Simulation summary

| Crystal | Symmetry | Case | Theory | Remark | Result |
|---|---|---|---|---|---|
| NiAs-type NiTe | P63/mmc | -1% uniaxial strain along [0001] | GGA-PBEsol | - | mean strain normal to the load axis 0.290 % |
| Au2 Cu1 Sn3 | P-3m1 | -2% [1-100] uniaxial strain | r²SCAN | - | DOS within ~0.4 eV of E<sub>F</sub> 0.323 states/eV per atom |
| Fe1 Ni1 Ru2 | C2/m | biaxial ε<sub>∥</sub> = -2.4%, (001) plane | GGA-PBEsol | - | distance from iron to the furthest atom in its first coordination sphere 2.626 Å; out-of-plane strain normal to (001) 2.195 % |
| C2 Si1 Ti1 | P6<sub>3</sub>mc | biaxial ε<sub>∥</sub> = -2%, (0001) plane | PET-OMAD-S (machine-learned potential) | - | lowest q = 0 optical phonon frequency ν<sub>opt</sub> (minus sign if imaginary) 95.50 cm-1 |
| C3 Nb1 Si2 | P3m1 | biaxial ε<sub>∥</sub> = -1.2%, (11-20) plane | r²SCAN | - | calculated bandgap energy 0.00 eV |
| F4 K1 Mg1 Na1 | I4mm | biaxial ε<sub>∥</sub> = -2.4%, (001) plane | GGA-PBEsol | - | elastic strain energy 6.915 meV per atom; ⟨σ<sub>∥</sub>⟩ (tension positive) -3.191 GPa |
| Al1 Ga1 N6 Y4 | Cm | - | GGA-PBE | doubtful | m<sub>h</sub>* (harmonic average over directions) 2.806 m_0 |
| TiTaGeSi3 | C2 | - | GGA-PBE | - | volume per atom 14.9 Å3/atom |
| N7 Ti6 Zr1 | R-3m | +1.5% [1-100] uniaxial strain, lateral dimensions fixed | PET-OMAD-S (machine-learned potential) | - | elastic strain energy 3.122 meV per atom; σ<sub>uniaxial</sub> (tensile > 0) 6.687 GPa |
| Al1 Bi2 O6 Sc1 | P4/mmm | under 4 GPa | GLLB-SC | - | calculated min. direct gap 3.087 eV |
| Ga1 In3 N4 | P-43m | - | GGA-PBEsol | doubtful | Vickers hardness H<sub>V</sub> from an empirical formula 9.081 GPa; isotropic aggregate V<sub>P</sub> 5.768 km s⁻¹; polycrystalline shear wave velocity 2.977 km s⁻¹; Debye temperature Θ<sub>D</sub> from the average sound velocity 408.1 K |
| In2 S1 Se1 Te1 | R3m | - | optB88-vdW | - | volume per atom 27.7 Å3/atom |